{"formula": "adsorbed SiH4 on clean NiAl(110)", "case": "adsorbed without dissociation, 1.08/nm²", "xc": "vdW-DF2", "remark": "partly dissociated, with a bond stretched by over 18%", "shortest adsorbate–surface H–Ni distance [angstrom]": 1.60}